## RhTeAt (C2/m)
r²SCAN+rVV10 results
heat of formation: -0.33 eV/atom

## Tl7Ag36Te22 (Fm-3m), neutral tellurium vacancy (V_Te), site 48i at 0.5 0.16 0.16, Te-rich
r²SCAN+rVV10 results
E_form: 1.58 eV